TiSn3S7Te [P3m1], -1.2% uniaxial strain along [11-20]
functional: r2SCAN+rVV10
mean atomic volume: 23.1 Å^3/atom

Cs3Rb3Bi2 [P3m1]
functional: DFT-HSE06
mean atomic volume: 55.6 Å^3/atom